## O at the Σ5 (310)[001] symmetric tilt grain boundary in bcc W, one solute atom per 0.79 nm²
r²SCAN results
remark: not checked against measurements
E_seg^FS of an interstitial solute from bulk W, solute kept at its as-cleaved position (negative = bound): -5.48 eV